With DFT (PBEsol), we obtain for La2Co2SnSi in P4mm (remark: doubtful: it relaxed to a cell whose proportions differ from the given one's by over 8%) a vt (polycrystal) of 2.020 km s⁻¹ and a Debye temperature ΘD from the average sound velocity of 244.2 K. Calculations on Zr2Pt in Immm with DFT (PBEsol) yield a vt (polycrystal) of 2.378 km s⁻¹ and a Debye temperature ΘD from the average sound velocity of 295.3 K. With DFT (PBEsol), we obtain for YSc3InN5 in Imm2 a vt (polycrystal) of 4.810 km s⁻¹ and a Debye temperature ΘD from the average sound velocity of 690.9 K. Calculations on TiSiO4 in Cmmm with DFT-LDA yield a vt (polycrystal) of 5.970 km s⁻¹ and a Debye temperature ΘD from the average sound velocity of 952.8 K. With DFT (PBEsol), we obtain for TiIrPtAu in Pmmm a vt (polycrystal) of 2.623 km s⁻¹ and a Debye temperature ΘD from the average sound velocity of 353.4 K. With DFT (PBEsol), we obtain for CoNi5 in P-6m2 a vt (polycrystal) of 3.210 km s⁻¹ and a Debye temperature ΘD from the average sound velocity of 489.9 K. With Stillinger-Weber (force field), we obtain for CdZn5STe3Se2 in Cm a vt (polycrystal) of 2.365 km s⁻¹ and a Debye temperature ΘD from the average sound velocity of 266.6 K. Calculations on BaSr4N2S2 in C2/m with SevenNet-0+D3(BJ) (machine-learned potential) yield a vt (polycrystal) of 2.187 km s⁻¹ and a Debye temperature ΘD from the average sound velocity of 246.3 K.